When Rb3Cu8S6 (C2/m, monoclinic) (r2SCAN-relaxed structure, b < c < a) is calculated with LAK, the mean Fermi velocity is 2.08 ×10⁵ m/s.

When gaseous PtS2 (name: platinum disulfide) is calculated with CCSD(T)//ωB97X-D3(BJ) (remark: not checked against measurements), the vertical ionization energy is 9.83 eV, the adiabatic electron affinity is 3.14 eV and the anion vertical detachment energy is 3.21 eV.

When (cyclopentadienyl)tris(dimethylamido)hafnium adsorbed on a full inhibitor layer of pyridine (bound by pyridine → C5H4N* + ½ H2; 4.7 per nm²) on bare tungsten(110) (surface cell area 1.48 nm²) is calculated with rev-vdW-DF2//r2SCAN+rVV10 (remark: not checked against measurements), the molecular adsorption energy (negative if bound) is -0.60 eV.

When polar orthorhombic (Pca21) Hf0.5Zr0.5O2 with Bi on 12.5% of the cation sites and compensating vacancies on 3.12% of the O sites (stress-free, one quasi-random Hf14Zr14Bi4O62 cell) is calculated with r2SCAN+rVV10, the mean static permittivity (at fixed strain) is 26.0, the static permittivity along the long axis a (at fixed strain) is 22.4, the static permittivity along b (at fixed strain) is 26.6 and the static permittivity along the polar axis c (at fixed strain) is 29.0.

When gaseous CoF2(NH2) (name: amidodifluorocobalt) is calculated with PBE0-D3(BJ)//ωB97X-D3(BJ), the electronic energy of the triplet relative to the quintet is 0.51 eV.

When the reaction 3 Rh(Me-amd)(CO)2(g) + 4/3 Si3H8(g) → Rh3Si4(s) + 3/2 CH3CHNCH3(g) + 3/2 CH3NCCH2(g) + 3 HCN(g) + 6 CO(g) + 25/3 H2(g) (Me-amd: N,N'-dimethylacetamidinate) is calculated with r2SCAN+rVV10//rev-vdW-DF2 (remark: this method missed its lab check, putting depositions too far uphill), the electronic reaction energy is 6.31 eV, the reaction free energy with each gas at 1 bar (200 °C) is -5.12 eV, the reaction free energy with each gas at 1 bar (300 °C) is -7.16 eV and the reaction free energy with each gas at 1 bar (400 °C) is -9.21 eV.

We ran rev-vdW-DF2 on Pd on Mg(0001) in pseudomorphic registry (remark: the same calculation in r2SCAN+rVV10 missed its lab check on wetting) and found that its energy per atom to add monolayer 1 from the unstrained bulk metal (negative if it wets) is -0.13 eV, its energy per atom to add monolayer 2 from the unstrained bulk metal is 0.60 eV, its energy per atom to add monolayer 3 from the unstrained bulk metal is 0.27 eV, its change in surface energy from the first monolayer, against the bulk metal is -0.23 J/m², its binding energy per atom of the first monolayer against free atoms (positive if bound) is 4.15 eV and its energy per atom to bury the first monolayer under the substrate's top layer is -0.90 eV.

We ran r2SCAN+rVV10 with HSE06 band edges on Rh on Mo's site in 2H-MoS2 (P63/mmc) (in the growth that favours it most, with chemical potentials relative to the elements of -1.17 eV for Rh and -2.38 eV for Mo) (remark: not checked against measurements) and found that its formation energy with Fermi level at valence band top (charge +1) is 2.49 eV, its formation energy with Fermi level at valence band top (charge 0) is 2.86 eV, its formation energy with Fermi level at valence band top (charge -1) is 3.65 eV and its formation energy with Fermi level in mid gap is 2.86 eV.